Computed values

## Hg3Pb2Se5 in R3m
r2SCAN results
remark: doubtful: the gap is so narrow that the bands may be inverted
hole mass (harmonic mean over directions): 0.136 m_e

## CsRbNa2Se2 in P4mm
OFR2 results
hole mass (harmonic mean over directions): 1.135 m_e

## MgHgS2 in R-3m
PBEsol results
hole mass (harmonic mean over directions): 0.952 m_e
elastic constant C11: 54.13 GPa
elastic constant C12: 26.66 GPa
elastic constant C13: 33.02 GPa
elastic constant C33: 196.0 GPa

## K4AuBr2Cl in P2/m
PBEsol results
remark: doubtful
hole mass (harmonic mean over directions): 1.781 m_e

## NaGaSiO4 in I-4
r2SCAN results
remark: doubtful
hole mass (harmonic mean over directions): 2.989 m_e

## YSc6InN8 in Cmmm
PBEsol results
hole mass (harmonic mean over directions): 0.387 m_e
shear modulus (Hill average): 140.3 GPa
Young's modulus (Hill average): 341.7 GPa
Poisson's ratio (Hill average): 0.218
longitudinal speed of sound in a polycrystal: 8.668 km/s

## Au2InAlS2Se2 in P1
TM results
hole mass (harmonic mean over directions): 1.189 m_e

## ScGa2AlN4 in P-42m
mBJ results
hole mass (harmonic mean over directions): 1.671 m_e

## Cs2ZnCl2Br2 in I4/mmm
r²SCAN-L results
remark: doubtful
hole mass (harmonic mean over directions): 2.220 m_e

## RaPbSeO6 in P312
PBEsol results
remark: doubtful
hole mass (harmonic mean over directions): 5.681 m_e

## Zr2HfS2Se4 in P3m1
revTPSS results
hole mass (harmonic mean over directions): 0.267 m_e

## Ra2SrS3 in Immm
SOGGA11 results
remark: doubtful
hole mass (harmonic mean over directions): 0.839 m_e

## Sc2Al3AgSe8 in Imm2
r²SCAN+D3(BJ)-ATM results
hole mass (harmonic mean over directions): 0.443 m_e

## Sc4InAl3N8 in R3m
r²SCAN+D3(BJ) results
hole mass (harmonic mean over directions): 0.606 m_e

## CaAl2Te4 in I422
r2SCAN results
hole mass (harmonic mean over directions): 0.510 m_e

## Ba2CaSbBr2Cl in P4/mmm
PBEsol results
hole mass (harmonic mean over directions): 0.258 m_e
shear modulus (Hill average): 15.60 GPa
Young's modulus (Hill average): 39.31 GPa
elastic constant C11: 61.45 GPa
elastic constant C12: 6.22 GPa

## Ba4Tl3InAs4 in Cm
r²SCAN+D4 results
hole mass (harmonic mean over directions): 0.502 m_e

## La2SeSHF in P3m1, 1 + 1 superlattice
PBEsol results
hole mass (harmonic mean over directions): 1.274 m_e
shear modulus (Hill average): 50.31 GPa
Young's modulus (Hill average): 126.5 GPa
highest zone-centre vibration of the computed cell: 981.5 cm⁻¹
Poisson's ratio (Hill average): 0.258
longitudinal speed of sound in a polycrystal: 5.078 km/s

## CuAu-ordered GaAlN2, at 4 GPa
LDA results
hole mass (harmonic mean over directions): 0.558 m_e

## Sb4SSeTe4 in Pm
r²SCAN+D3(BJ) results
remark: doubtful
hole mass (harmonic mean over directions): 0.306 m_e

## MgZn3F8 in Immm
r2SCAN results
remark: doubtful
hole mass (harmonic mean over directions): 2.401 m_e

## SrNiTeO6 in P312
MGGAC results
hole mass (harmonic mean over directions): 3.761 m_e

## Cs2TaOBr5 in I4mm
TM results
hole mass (harmonic mean over directions): 1.133 m_e

## Ba2ScNaO4 in P4/mmm
LDA results
remark: doubtful
hole mass (harmonic mean over directions): 0.790 m_e